First-principles data

Crystal  Symmetry  Functional  Remark  Result
MgIn  No. 51  DFT (r2SCAN)  -  PDOS(E<sub>F</sub>) of indium 5s orbitals per eV per atom of In 0.11; PDOS(E<sub>F</sub>) of indium 5p orbitals per eV per atom of In 0.37
CaCoGa4  Pmma  DFT (r2SCAN)  -  main component V<sub>zz</sub> of the EFG tensor at Ca 1.80 ×10²¹ V/m²; EFG asymmetry parameter η at the Ca site 0.97; Ca NQCC (absolute value) 1.77 MHz; highest nuclear quadrupole resonance frequency of calcium 0.341 MHz
Ag3(SO4)Cl  P-43m  DFT (r2SCAN)  -  DOS effective mass m<sub>d</sub>* of the conduction band 0.39 m_0; conduction-band effective DOS at 300 K 6.2e+18 cm⁻³; gap to the next-higher conduction band 3.09 eV; valence-band hole effective mass 1.2 m_0; hole density-of-states effective mass 4.7 m_0; valence-band effective DOS at 300 K 2.6e+20 cm⁻³
Ba<sub>2</sub>Sr<sub>8</sub>Zn  No. 12  DFT (r2SCAN)  -  minimum strontium–zinc bond distance d<sub>min</sub> 3.08 Å; d<sub>NN</sub>(Sr–Sr) 3.98 Å; minimum barium–strontium bond distance d<sub>min</sub> 4.13 Å
Rb<sub>2</sub>KLiTe<sub>2</sub>  No. 72  r2SCAN+rVV10  -  ΔE<sub>f</sub> -1.19 eV atom⁻¹
LaGdPd2P2O2  P4mm  DFT (r2SCAN)  -  volume per atom 17.1 Å³/atom
Li<sub>3</sub>FeAl<sub>2</sub>O<sub>6</sub>  No. 12  r2SCAN+U  -  electron effective mass m<sub>e</sub>* along the b direction 5.6 m_0; effective mass of electrons along the crystallographic a axis 5.7 m_0
Sb2Se  Cmm2  hybrid DFT (HSE06)  -  calculated E<sub>g</sub> (with SOC) 0.00 eV
K<sub>5</sub>AuSb<sub>2</sub>  No. 166  r2SCAN+rVV10  -  energy above the hull (EAH) 0.0 meV atom⁻¹; cohesive energy (E<sub>coh</sub>) 2.34 eV atom⁻¹; ρ 3.69 g/cm^3; SOC-corrected formation energy -0.583 eV atom⁻¹
Ca<sub>2</sub>Cu<sub>2</sub>ZrS<sub>5</sub>  No. 12  r2SCAN shifted to the HSE06 gap  -  589 nm refractive index along an indicatrix axis inclined at 11° to a 2.73; refractive index for 589 nm light polarised parallel to the b-axis 3.02; 589 nm refractive index for polarization 15° off the c-axis 3.24
Sc<sub>5</sub>ZrAl<sub>6</sub>  No. 71  DFT (r2SCAN)  -  plasma frequency ω<sub>p</sub> 2.82 eV; r.m.s. Fermi speed 3.62 ×10⁵ m/s; ρ·λ 24.9 ×10⁻¹⁶ Ω m²; minimum plasma energy ħω_p 2.42 eV; largest intraband plasma frequency 3.05 eV; figure of merit ρλ along the optimal transport axis 21.8 ×10⁻¹⁶ Ω m²
HoAgSn  No. 186  hybrid DFT (HSE06)  4f levels left out  calculated electronic band gap 0.00 eV